Computed values

Formula, Space group, System, Theory, Remark, Result
rutile tin dioxide, "P4₂/mnm, tetragonal", "substitutional In impurity at the Sn site complexed with a substitutional In impurity at the Sn site (InSn–InSn), charge 0, spin 1, about Cs symmetry, nucleus: Sn with 6 O at 2.01 to 2.18 Å, 3.96 Å from the atom with the most spin", DD-PBE0 on HSE06 geometries, the isotropic part lacks core polarization, isotropic component of the tin-119 hyperfine tensor 51.5 MHz; anisotropic part (A∥ − a)/2 of the ¹¹⁹Sn hyperfine interaction 2.15 MHz
the reaction Rh(C2H4)2(acac)* → Rh(CH3C(O)CHC(CH2)O)(C2H4)2* + H* on Rh(111) precovered with 10.2 Si per nm², -, "1.57 nm² cell, acac: acetylacetonate", optB88-vdW//rev-vdW-DF2, the same calculation in rev-vdW-DF2 missed its lab check on clean surfaces' barriers; the surface itself rearranges, apparent activation energy relative to the gas-phase reactant -2.65 eV
"4H-SiC(0001), with one H on each top Si atom", -, "recoil ejection of SiH from the surface, kick along the outward normal to the group SiH as a whole, which has 3 Si-C bonds to the surface and whose Si lies 1.49 Å below the highest atom, 0.98 nm² cell at 0 K, one trajectory after a recoil of 13.21 eV", r2SCAN molecular dynamics, -, normal kinetic energy of SiH at 5.9 fs 11.16 eV; normal kinetic energy of SiH at 12.59 fs 7.05 eV; normal kinetic energy of SiH at 21.03 fs 3.20 eV; normal kinetic energy of SiH at 34.53 fs 1.21 eV; normal kinetic energy of SiH at 54.03 fs 0.84 eV; normal kinetic energy of SiH at 76.53 fs 0.70 eV
hydrogen-terminated germanium (111) with one Ge-H bond per top-layer atom, -, "etch step (*Ge)2GeH2 + H(g) → (*Ge)GeH3 + *Ge• (H• breaking the Ge-Ge back bond; once the site has reacted with 1 H2), supercell cross-section 1.25 nm²", HSE06-D3(BJ)//r2SCAN+rVV10, not checked against measurements; includes the relief of any strain from the step before, energy of reaction (infinitely separated reactants to product) -1.24 eV
gas-phase reaction CoCp(CO)2 + SiF(OSiH3)3 → CoF(CO)2 + Si(OSiH3)3(cyclo[CHCHCHCHCH]), -, second reactant: a molecular model of a fluoride; surface modeled: silica, transition-state theory with Eckart tunneling on PW6B95-D3(BJ)//ωB97X-D3(BJ), "not checked against measurements; another of the model's groups binds in the highest saddle, which may lie too low; needs a change of spin, so may be far slower; another path, which needs no crossing of spins, may set the rate", log10 of the triplet-channel high-pressure limiting rate coefficient in cm³ molecule⁻¹ s⁻¹ at 100 °C -38.8; log10 of the triplet-channel high-pressure limiting rate coefficient in cm³ molecule⁻¹ s⁻¹ at 200 °C -33.4; log10 of the triplet-channel high-pressure limiting rate coefficient in cm³ molecule⁻¹ s⁻¹ at 300 °C -30.3; log10 of the triplet-channel high-pressure limiting rate coefficient in cm³ molecule⁻¹ s⁻¹ at 400 °C -28.1
"indium gallium oxide (amorphous, 1 In per 5 Ga)", -, "Ga atom (bonded to 4 O at 1.85 to 1.88 Å) (the lower in coupling of 2 such), quenched sample no. 5, free of defects", r2SCAN with semicore states, such values missed their lab check; a learned potential made the glass, ⁷¹Ga C_Q 7.4 MHz
second transition state for Si–O bond breaking in SiO₂ wet etching by aqueous F⁻ (cluster model Si(OH)₂F-OSiH₃), -, "4 further explicit waters, etchant at 1 mol/L, associative path; at this point: Si-O breaks", ωB97M-V/SMD//B3LYP-D4, -, Wiberg bond index of the Si–O bond to the leaving group 0.13; net atomic charge of the silicon centre from intrinsic atomic orbitals 2.01 e; IAO atomic charge on the departing O atom -1.04 e
"CH₃CH(ads) → CH₃(ads) + CH(ads) on C54-TiSi₂(131), Si/Ti-terminated, Miller indices referred to axes a < b < c", -, -, RPBE//rev-vdW-DF2, not checked against measurements, "reaction energy E_rxn, non-interacting separate adsorbates 0.15 eV"
monoclinic HfO2, P21/c, "W on Hf's site next to Zr on Hf's site, charge +1, spin 1/2, about C1 symmetry, nucleus: Zr with 7 O at 2.04 to 2.29 Å, part of the defect, 3.45 Å from the atom with the most spin", DD-PBE0 on HSE06 geometries, hardly checked against measurements for such a metal; the isotropic part is numerically unsure by about 3 MHz; the isotropic part lacks core polarization, a_iso(⁹¹Zr) -1.59 MHz
boundary diffusion of Ta in hcp Ru along the (11-23)[1-100] symmetric tilt boundary, -, -, DFT-PBEsol, the same calculation in r2SCAN missed its lab check; may depend on the cell's width, "E_a along [1-100], with any defect formation energy included 3.40 eV; E_a along [11-2-2], with any defect formation energy included 3.40 eV; activation energy difference relative to bulk diffusion, along the easiest direction -1.96 eV; activation energy of the triple product sδD_gb minus that of bulk diffusion (easiest direction) -2.88 eV"
clean Si(001)-2×1, -, "band of the twist of SiH2 bonded to Cl and Si (one mode per cell) at the reacting site after the step SiH3Cl(g) → SiH2Cl* + H* (at the two atoms of one dimer (bare Si and bare Si)), 2.4 nm² cell", DFT-PBEsol, not checked against measurements; the product may have lower forms, I_IR per cell (E ⊥ surface) 0.6 km/mol
α-quartz GeO2, P3121, "F on O's site, net spin 1 μB at charge 0 and 0 μB at charge -1, in a metastable form at charge 0", DD-r2SCAN, one charge is never the lowest (negative U); it has rearranged away from the named sites; one vibration describes it poorly; such values missed their lab check, "Huang–Rhys factor in charge state 0, starting from the geometry of charge state -1 140; effective vibrational energy ħΩ of the charge 0 state along the 0/-1 configuration coordinate 17 meV; Huang–Rhys factor in charge state -1, starting from the geometry of charge state 0 89; effective vibrational energy ħΩ of the charge -1 state along the 0/-1 configuration coordinate 26 meV; full width at half maximum of the emission band at 0 K for hole capture at charge -1 0.50 eV"
wurtzite AlN with Y on 8.33% of the cation sites, -, "(0001) film at +1% biaxial strain, one quasi-random Al44Y4N48 cell, lowest unconstrained path found for polarization reversal in 48 formula units", HSE06 on r2SCAN+rVV10 geometries, not checked against measurements, ferroelectric switching barrier 65.7 meV per formula unit
formation of CHOH* and O* from HCOOH* on the Mo(110) slab with EtCp preadsorbed at a surface density of 2.3 nm⁻², -, cell cross-section 1.75 nm^2, harmonic transition-state theory on rev-vdW-DF2, this method missed its lab check on clean surfaces' barriers; any barrier to entering the layer is left out, "log10(s_r) at 300 °C, with s_r the reactive sticking coefficient without blocking by the layer 0.0"
amorphous In-Ga-Zn oxide (In:Ga:Zn = 1:4:1), -, "O atom (neighbours Ga at 1.80 Å (which has 4 O), In at 2.07 Å (6 O), Zn at 2.09 Å (5 O)), defect-free, quenched sample 7, 1 eV broadening, energy scale calibrated to ZnO's measured peak", r2SCAN with half a core hole, not checked against measurements; a learned potential made the glass, "cross section at the 1st of 5 maxima in the O K-edge NEXAFS spectrum 0.87 Mb; O K-edge XAS intensity at the top of peak 2 of 5 (as a cross section) 0.98 Mb; peak absorption cross section σ_peak at the oxygen K edge (3rd peak out of 5) 1.01 Mb; O K-edge NEXAFS peak height (absolute cross section, 4th of 5 peaks) 0.75 Mb; O K-edge NEXAFS peak height (absolute cross section, 5th of 5 peaks) 0.52 Mb"
hexagonal La2O3, P-3m1, "Al on La's site next to N on O's site, charge +4, at a 4-fold site of O, C1 symmetry, atom: the defect's N, with 2 O, 1 Al and 2 La as neighbours", DFT-r2SCAN, -, on-site IFC along the stiffest principal axis (rest of the lattice fixed) 49.3 eV/Å²; middle eigenvalue of the on-site force-constant matrix with all other atoms held fixed 28.5 eV/Å²; on-site force constant along the softest direction (all other atoms fixed) 6.49 eV/Å²
an In vacancy with added 3 H near the interface of amorphous HfO2 on amorphous In2O3, -, 3.0 Å into the amorphous In2O3 from interface 1, HISS, one site in one model; shallow levels aren't counted; includes a wider rearrangement of the stack, "q(E_F = E_VBM), a-In₂O₃ 6 e; equilibrium charge state at E_F = E_C in a-In₂O₃ 0.00 e"
a-In–Ga–Zn–O with cation ratio In:Ga:Zn = 1:3:6, -, "Zn atom (bonded to 4 O; to 5 O without the defect; 2.35 Å from the defect) at an O vacancy holding one H (charge +1; as H on metal; the missing O was bonded to 2 Ga and 2 Zn; nearest metals Zn at 1.8 Å, Ga at 1.9 Å, Ga at 2.4 Å, Zn at 2.4 Å and Ga at 3.5 Å)", LAK on r2SCAN geometries, such values missed their lab check; a learned potential made the glass, ⁶⁷Zn quadrupole coupling constant (C_Q) -22.1 MHz
O vacancy plus N close to the interface between monoclinic-phase HfO₂(001) and amorphous SiO₂, -, "within monoclinic HfO₂, 1.5 Å away from interface no. 1", HISS, one site in one model; not checked against measurements, "binding energy of N relative to a free N atom (positive if bound), charge state 0 before and after binding 6.55 eV; binding energy of N relative to a free N atom (positive if bound), charge state -1 before and after binding 9.71 eV; binding energy (positive if bound) relative to a free N atom (Fermi level at the CBM of monoclinic HfO2) 9.71 eV"
NbSi₂ (niobium disilicide), "P6₂22, hexagonal", "freestanding 0.78 nm (10-11) film, 20 atomic layers, symmetric Si termination, as-cut d_12 = 0.67 Å to the subsurface Si layer", PBEsol on rescaled r2SCAN geometries, this method missed its lab check on elements' work functions; partly reconstructed from the ideal cut, electron work function 4.98 eV
"Ir(111), with a quarter layer of O in fcc hollows (2×2)", -, "O atom (bonded to C; O-C 1.18 Å; one of 2 alike) of intact adsorbed dicobalt hexacarbonyl tert-butylacetylene, coverage 0.98 per nm²", r2SCAN ΔSCF on r2SCAN+rVV10 geometries, "not checked against measurements; at best metastable, as a reacted form is lower", "ΔE_B(O 1s) + Φ(adsorbate-free surface), relative to gaseous Co2(CO)6(HC≡CtBu), O bonded to C -2.70 eV; initial-state part of the O 1s shift (relative to O bonded to C in gaseous CCTBA, after adding the adsorbate-free surface's work function) -0.14 eV; final-state (screening) part of the O 1s shift (relative to O bonded to C in gaseous CCTBA, after adding the adsorbate-free surface's work function) -2.56 eV"
protolytic elimination of HCl from CoCl₂ + HCOOH to form Co(HCOO)Cl in the gas phase, -, -, PW6B95-D3(BJ)//ωB97X-D3(BJ), the same calculation in ωB97M-V missed its lab check on activation energies; the saddle lies below the separated products, "activation enthalpy ΔH‡ at 298 K (quartet pathway, relative to isolated reactants) -23.2 kJ mol⁻¹"
the reaction CH3CHCH2* → CH3CHCH* + H* on Si/Ti-terminated Ti5Si3(0001), -, -, rev-vdW-DF2, not checked against measurements; the program warned about an electronic state, "reaction energy E_rxn, non-interacting separate adsorbates -1.17 eV"
Ru2Al3, I4/mmm, "Ir migration by the vacancy mechanism, on Al's site, paired with a vacancy of Al", RPBE on r2SCAN geometries, the same calculation in r2SCAN missed its lab check; an upper bound, Q at fixed vacancy concentration 0.54 eV
bare Pt(111), -, "ordered monolayer of the alcohol C18H38O (R-OH → RO* + ½ H2, R = octadecyl), 4.28 molecules per nm², 2 per cell", optB88-vdW on rev-vdW-DF2 geometries, not checked against measurements, reaction energy per molecule relative to the uncoated surface and gas-phase molecules (negative = favorable) -1.71 eV
reaction of [CrO₂(OH)₂] with C₄H₆O₆ in water to give [CrO₂(C₄H₅O₆)(OH)] and H₂O, -, "ligand, in any protonation state: L-tartrate", ωB97M-V/C-PCM//B3LYP-D4 with no outer waters, "not checked against measurements, and ωB97M-V/SMD's mean absolute error on binding constants is 9.3 log units", logarithm of the equilibrium constant (log_10 K) at 25 °C -1.3
Mo₃Si (trimolybdenum silicide), "Pm-3n, cubic", substitutional Os impurity at the Mo site (OsMo), optB86b-vdW on r2SCAN geometries, not checked against measurements, heat of solution of osmium (references: bulk Os and bulk Mo) 0.90 eV
reaction Al(N(CH3)2)2* → Al(N(CH3)2)* + N(CH3)2* on Al/Cu-terminated θ-CuAl2(101), -, -, r2SCAN+rVV10//rev-vdW-DF2, this method puts whole depositions too far uphill, "reaction energy E_rxn, non-interacting separate adsorbates -0.28 eV"
the aqueous cleavage of the Si-O bond of SiF3-OSi(OH)3 (a cluster model of SiO2) by water (helped by F⁻), -, "3 further explicit waters, etchant at 1 mol/L, associative path", B3LYP-D4/C-PCM, this method missed its lab check; another of the molecules may react from a side branch more easily, free energy rise between the two structures that determine the ωB97M-V barrier (25 °C) 45.7 kJ mol⁻¹
"gallium zinc oxide (amorphous, 1 Ga per 5 Zn)", -, "O atom (neighbours Ga at 1.80 Å (which has 4 O), Zn at 1.89 Å (4 O), Zn at 1.98 Å (4 O)), no defects, quench #3, broadening = 1 eV, energy calibrated to expt. ZnO peak", r2SCAN with half a core hole, not checked against measurements; a learned potential made the glass, cross section at the 1st of 2 maxima in the O K-edge NEXAFS spectrum 1.44 Mb; O K-edge XAS intensity at the top of peak 2 of 2 (as a cross section) 0.51 Mb
In on Al's site near the interface of amorphous Al2O3 on amorphous InGa3Zn2O8, -, "1.4 Å into the amorphous Al2O3 from interface 1, at a site bonded to 4 O", DFT-HSE06, one site in one model; shallow levels aren't counted, Fermi-level-independent charge state in the band gap of amorphous InGa₃Zn₂O₈ 0.00 e
ordered Ga₀.₈₇₅Al₀.₁₂₅As, "F-43m, cubic", "H in an interstitial position (Hᵢ), ordered alloy, chemical potentials referenced to the elemental phases", r2SCAN with HSE06 band edges, a lower state may be missing; not checked against measurements, defect formation energy with E_F halfway between the VBM and CBM 1.41 eV; favored charge state for the Fermi level at the gap center 1 e